Simulation summary

diamond-cubic Ge (space group Fd-3m), Mg on Ge's site, in the growth that favours it most, with chemical potentials relative to the elements of -0.53 eV for Mg and 0 eV for Ge by r2SCAN with HSE06 band edges (remark: an unsure finite-size correction; not checked against measurements) => formation energy with Fermi level at valence band top (charge 0) 2.11 eV, formation energy with Fermi level at valence band top (charge -1) 2.25 eV, formation energy with Fermi level at valence band top (charge -2) 2.56 eV, formation energy with Fermi level in mid gap 1.80 eV
ScAl₇N₈ (space group Cm), Ge-for-Al substitution (Ge_{Al}), chemically ordered alloy, host site 2a with 4-fold N coordination, d_avg = 1.91 Å, in the growth limit that most favors the defect, μ_Ge = 0 eV and μ_Al = -2.23 eV vs. the elements by r2SCAN with HSE06 band edges (remark: the host itself is unstable; the chemical potentials are unsure; not checked against measurements) => formation energy with Fermi level at valence band top (charge +1) -2.03 eV, formation energy with Fermi level at valence band top (charge -1) 6.75 eV, formation energy with Fermi level at valence band top (charge -2) 12.10 eV, formation energy with Fermi level in mid gap 0.64 eV
ZnInGaO₄ (space group R3m), vanadium-for-Zn substitution, under the most favourable growth conditions for the dopant, Δμ_V = -2.22 eV and Δμ_Zn = -0.21 eV relative to the elemental phases by r2SCAN with HSE06 band edges (remark: an unsure finite-size correction; not checked against measurements) => formation energy with Fermi level at valence band top (charge +3) -7.03 eV, formation energy with Fermi level in mid gap -2.49 eV
beta-MoSi₂ (space group P6₂22), Sn-for-Si substitution (Sn_{Si}), under the most favourable growth conditions for the dopant, Δμ_Sn = 0 eV and Δμ_Si = -0.49 eV relative to the elemental phases by r2SCAN with HSE06 band edges (remark: an unsure finite-size correction; not checked against measurements) => formation energy with Fermi level at valence band top (charge 0) 1.72 eV, formation energy with Fermi level in mid gap 1.72 eV
wurtzite CdSe (space group P6₃mc), interstitial Si atom (Siᵢ), under the most favourable growth conditions for the dopant, Δμ_Si = 0 eV relative to the elemental phase by r2SCAN+rVV10 with HSE06 band edges (remark: a lower state may be missing; not checked against measurements) => formation energy with Fermi level at valence band top (charge +2) 0.53 eV, formation energy with Fermi level at valence band top (charge +1) 2.00 eV, formation energy with Fermi level at valence band top (charge 0) 3.34 eV, formation energy with Fermi level in mid gap 2.12 eV
o-HfO₂ (space group Pca2₁), K-for-Hf substitution (K_{Hf}), under the most favourable growth conditions for the dopant, Δμ_K = -2.26 eV and Δμ_Hf = -9.15 eV relative to the elemental phases by r2SCAN with HSE06 band edges (remark: not converged with the cell's size; not checked against measurements) => formation energy with Fermi level at valence band top (charge -1) 7.20 eV, formation energy with Fermi level at valence band top (charge -3) 10.23 eV, formation energy with Fermi level in mid gap 1.11 eV
hexagonal GeO₂, Ru-for-Ge substitution (Ru_{Ge}), under the most favourable growth conditions for the dopant, Δμ_Ru = 0 eV and Δμ_Ge = -1.69 eV relative to the elemental phases by r2SCAN with HSE06 band edges (remark: an unsure finite-size correction; not checked against measurements) => formation energy with Fermi level at valence band top (charge -3) 18.61 eV
HfZrO₄ (space group P1̄), interstitial C atom (Cᵢ), ordered alloy, under the most favorable growth conditions for the defect, Δμ_C = 0 eV relative to the elemental phase by r2SCAN with HSE06 band edges (remark: a lower state may be missing; an unsure finite-size correction; not checked against measurements) => formation energy with Fermi level at valence band top (charge +4) -5.49 eV